r2SCAN+rVV10//rev-vdW-DF2 gives CH3CH(CH3)NCHCH3/NiSi(010) (Ni/Si-terminated, axis convention b < a < c) (remark: the same calculation in rev-vdW-DF2 missed its lab check) an adsorption energy, with more negative values meaning stronger binding of -2.57 eV and a ΔE_f (vs. CH4(g), NH3(g), H2(g)) of 2.55 eV. r2SCAN+rVV10 gives SiH3(NiPr2) on hydroxylated β-Ga2O3(010) carrying 5.8 on-top and 5.8 bridging OH groups per square nanometre (associative (non-dissociative) adsorption at 0.73 nm⁻²) (remark: not checked against measurements) an E_ad (negative values indicate attraction to the surface) of -0.90 eV. r2SCAN+rVV10//rev-vdW-DF2 predicts that Al(C2H5)2(acac) adsorbed on Al/Cu-terminated θ-CuAl2(101) (acac: acetylacetonate) (remark: the same calculation in rev-vdW-DF2 missed its lab check) has an adsorption energy, with more negative values meaning stronger binding of -1.38 eV and a formation energy (reference phases: Al(s), CH4(g), H2O(g), H2(g)) of 5.76 eV. r2SCAN+rVV10//rev-vdW-DF2 gives AlH2I adsorbed on the (100) facet of NiAl with Al as the terminating layer (remark: the same calculation in rev-vdW-DF2 missed its lab check) an adsorption energy, with more negative values meaning stronger binding of -3.17 eV and an E_form (ref. Al(s), HI(g), H2(g)) of -3.16 eV. optB88-vdW//rev-vdW-DF2 gives HCHO adsorbed on Si/Ti-terminated Ti5Si3(0001) (remark: the same calculation in rev-vdW-DF2 missed its lab check; the program warned about an electronic state) an adsorption energy, with more negative values meaning stronger binding of -3.16 eV and a ΔE_f (vs. CH4(g), H2O(g), H2(g)) of -0.89 eV. r2SCAN+rVV10 predicts that octafluorocyclobutane adsorbed on hydroxylated monoclinic HfO2(001), with 7.6 bridging OH per nm² (coverage 0.95 per nm², intact) (remark: not checked against measurements) has an E_ad (negative values indicate attraction to the surface) of -0.51 eV. r2SCAN+rVV10//rev-vdW-DF2 gives CH2CCH2 adsorbed on Si-terminated IrSi(011) (axes b < a < c) precovered with 15.3 Si per nm² (1.57 nm² cell) (remark: the same calculation in rev-vdW-DF2 missed its lab check on clean surfaces; the surface itself rearranges; the layer is metastable) an adsorption energy, with more negative values meaning stronger binding of -2.97 eV and a ΔE_ads relative to the clean surface (positive = weaker adsorption) of -0.64 eV. rev-vdW-DF2 predicts that Pt(CH2CHCH2)2 adsorbed on silicon-terminated PtSi(011) (lattice axes b < a < c) with a precoverage of 5.7 Cl per nm² (1.58 nm² of surface per periodic cell) (remark: this method missed its lab check on clean surfaces) has an adsorption energy, with more negative values meaning stronger binding of -0.66 eV and a ΔE_ads relative to the clean surface (positive = weaker adsorption) of 3.22 eV. r2SCAN+rVV10 gives SiH2I2 on fluorinated bixbyite In2O3(111) (3.4 bridging F/nm²) (associative (non-dissociative) adsorption at 0.56 nm⁻²) (remark: not checked against measurements; partly dissociated, with a bond stretched by over 18%; at best metastable, as a reacted form is lower in r2SCAN+rVV10; a bond of the surface opens) an E_ad (negative values indicate attraction to the surface) of -1.91 eV. r2SCAN+rVV10 gives WF6 adsorbed on bare rutile GeO2(110) (coverage 0.93 per nm², intact) (remark: not checked against measurements; partly dissociated, with a bond stretched by over 18%; depends on the slab's thickness) an E_ad (negative values indicate attraction to the surface) of -1.01 eV. ωB97M-V//r2SCAN+rVV10 predicts that Zr(NEtMe)4 adsorbed on bare Si0.5Ge0.5(100), with buckled dimers (p(2×2)) (associative (non-dissociative) adsorption at 0.41 nm⁻²) (remark: the same calculation in r2SCAN+rVV10 missed its lab check; partly dissociated, with a bond stretched by over 18%; one random arrangement of the alloy) has an E_ad (negative values indicate attraction to the surface) of -4.31 eV. RPBE//rev-vdW-DF2 predicts that HCOOH adsorbed on Mo(110) already carrying 7.1 CO adsorbates per square nanometre (1.12 nm² of surface per periodic cell) (remark: the same calculation in rev-vdW-DF2 missed its lab check on clean surfaces) has an adsorption energy, with more negative values meaning stronger binding of -0.20 eV and a ΔE_ads relative to the clean surface (positive = weaker adsorption) of 0.47 eV. HSE06-D3//r2SCAN+rVV10 predicts that SiMe3Cl adsorbed on β-Si3N4(0001) with 6.0 Si-H and 6.0 NH per nm² (associative (non-dissociative) adsorption at 0.67 nm⁻²) (remark: not checked against measurements) has an E_ad (negative values indicate attraction to the surface) of -0.61 eV. rev-vdW-DF2//r2SCAN+rVV10 gives hexafluorobutadiene adsorbed on fluorinated bixbyite Y2O3(111), with 3.1 bridging F per nm² (associative (non-dissociative) adsorption at 0.52 nm⁻²) (remark: not checked against measurements; at best metastable, as a reacted form is lower in r2SCAN+rVV10) an E_ad (negative values indicate attraction to the surface) of -1.85 eV. rev-vdW-DF2//r2SCAN+rVV10 predicts that trisilylamine adsorbed on a free monolayer of WS2 (associative (non-dissociative) adsorption at 0.72 nm⁻²) (remark: not checked against measurements) has an E_ad (negative values indicate attraction to the surface) of -0.48 eV. RPBE-D3//r2SCAN+rVV10 gives MoO2Cl2 adsorbate on MgO(111) hydroxylated to 13.1 bridging OH per nm² (associative (non-dissociative) adsorption at 1.09 nm⁻²) (remark: not checked against measurements; a bond of the surface opens) an E_ad (negative values indicate attraction to the surface) of -1.37 eV. rev-vdW-DF2 gives H2 adsorbed on Co/Si-terminated CoSi(100) precovered with 8.5 Cl per nm² (1.17 nm² cell) (remark: this method missed its lab check on clean surfaces; the surface itself rearranges) an adsorption energy, with more negative values meaning stronger binding of -0.11 eV and a ΔE_ads relative to the clean surface (positive = weaker adsorption) of 0.55 eV. RPBE//rev-vdW-DF2 gives SiCl4 on PF3-covered, Si-terminated CoSi2(111) (PF3 coverage 1.8 nm⁻²) (1.12 nm² of surface per periodic cell) (remark: the same calculation in rev-vdW-DF2 missed its lab check on clean surfaces) an adsorption energy, with more negative values meaning stronger binding of 0.24 eV and a ΔE_ads relative to the clean surface (positive = weaker adsorption) of 0.01 eV. r2SCAN+rVV10//rev-vdW-DF2 gives cyclo[CH(CH3)CH2CH2CH2CH2]* on Si-terminated HfSi(210) (b < c < a setting) (remark: the same calculation in rev-vdW-DF2 missed its lab check) an adsorption energy, with more negative values meaning stronger binding of -0.69 eV and a formation energy w.r.t. CH4(g) + H2(g) of 3.86 eV. rev-vdW-DF2 gives SiH4* on F-precovered Rh(111), 11.9 F nm⁻² (1.01 nm² of surface per periodic cell) (remark: this method missed its lab check on clean surfaces; it may split as it lands) an adsorption energy, with more negative values meaning stronger binding of -0.86 eV. r2SCAN+rVV10//rev-vdW-DF2 predicts that NbCl5 adsorbed on Si-terminated NbSi2(10-12) precovered with 7.8 Cl per nm² (1.53 nm² cell) (remark: the same calculation in rev-vdW-DF2 missed its lab check on clean surfaces; the surface itself rearranges; the layer has a lower arrangement that the search missed) has an adsorption energy, with more negative values meaning stronger binding of -0.48 eV. rev-vdW-DF2//r2SCAN+rVV10 gives iPrOH adsorbed on bare GaAs(110) (associative (non-dissociative) adsorption at 0.74 nm⁻²) (remark: the same calculation in r2SCAN+rVV10 missed its lab check) an E_ad (negative values indicate attraction to the surface) of -0.94 eV. vdW-DF2 predicts that Hf(NMe2)4 adsorbed on bare tetragonal W2N(001), of the β-Mo2N type (coverage 0.68 per nm², intact) (remark: the same calculation in r2SCAN+rVV10 missed its lab check; the surface is metastable, as it has a lower form) has an E_ad (negative values indicate attraction to the surface) of -2.84 eV. optB88-vdW//rev-vdW-DF2 gives IrF6* on Al/Ir-terminated IrAl(110) precovered with 6.8 CH3/nm² (1.02 nm² of surface per periodic cell) (remark: the same calculation in rev-vdW-DF2 missed its lab check on clean surfaces; an adsorbed state may be short-lived) an adsorption energy, with more negative values meaning stronger binding of -4.13 eV. rev-vdW-DF2 gives RuCp2 adsorbed on bare Au(111) (associative (non-dissociative) adsorption at 0.86 nm⁻²) (remark: the same calculation in r2SCAN+rVV10 missed its lab check; the real surface's reconstruction is left out) an E_ad (negative values indicate attraction to the surface) of -0.60 eV. r2SCAN+rVV10 predicts that CH4 on the bare, symmetric-dimer (2×1)-reconstructed diamond(100) surface (associative (non-dissociative) adsorption at 0.99 nm⁻²) (remark: this method missed its lab check; a lower magnetic state wasn't used) has an E_ad (negative values indicate attraction to the surface) of -0.16 eV. ωB97M-V//r2SCAN+rVV10 predicts that SiMe4 adsorbed on Ge(100)-(2×1), with one OH and one H on each dimer, and every OH on the same side of the row (coverage 0.78 per nm², intact) (remark: not checked against measurements) has an E_ad (negative values indicate attraction to the surface) of -0.41 eV. r2SCAN+rVV10 gives W(NtBu)2(NMe2)2 adsorbed on bare rutile TiO2(110) (associative (non-dissociative) adsorption at 0.65 nm⁻²) (remark: not checked against measurements; partly dissociated, with a bond stretched by over 18%; depends on the slab's thickness; at best metastable, as a reacted form is lower in r2SCAN+rVV10) an E_ad (negative values indicate attraction to the surface) of -1.92 eV. r2SCAN+rVV10 in VASP gives SiH2Cl2 on GaN(10-10) where each outermost Ga holds one OH and each outermost N holds one H (associative (non-dissociative) adsorption at 1.01 nm⁻²) (remark: not checked against measurements; at best metastable, as a reacted form is lower in r2SCAN+rVV10) an E_ad (negative values indicate attraction to the surface) of -0.86 eV. r2SCAN+rVV10//rev-vdW-DF2 predicts that CH3 adsorbed on Ru(10-15) precovered with 2.4 Me-amd per nm² (1.69 nm² cell, Me-amd: N,N'-dimethylacetamidinate) (remark: the same calculation in rev-vdW-DF2 missed its lab check on clean surfaces) has an adsorption energy, with more negative values meaning stronger binding of -2.01 eV. RPBE//rev-vdW-DF2 gives Mo(C6H6)2 adsorbed on Mo/N-terminated β-Mo2N(001) (remark: the same calculation in rev-vdW-DF2 missed its lab check; an adsorbed state has a lower form, perhaps behind a barrier) an adsorption energy, with more negative values meaning stronger binding of 0.29 eV. rev-vdW-DF2 predicts that CH3CHCH2 on Al-terminated ZrAl3(110) with the ZrAl₃-type (D0₂₃) structure (remark: this method missed its lab check) has an adsorption energy, with more negative values meaning stronger binding of -0.94 eV and a formation energy w.r.t. CH4(g) + H2(g) of 1.89 eV.